With SevenNet-l3i5+D3(BJ) (machine-learned potential), we obtain for an atomically thin sheet of Si1 Te1 [Cmc2_1, No. 36] (2 layers) (remark: doubtful) a cleavage energy of 0.35 J m-2.
Calculations on an atomically thin sheet of I2 Pd1 Se6 [P-1, No. 2] (4 layers) with r2SCAN+D3(BJ) yield a cleavage energy of 0.38 J m-2.
With HSE06+D3, we obtain for a sheet of HfTiS4 [C2/m] (1 layer) a cleavage energy of 0.26 J m-2.
With HSE06+D3, we obtain for a sheet of In2Ga2S3Se [Cm] (2 layers) a cleavage energy of 0.20 J m-2.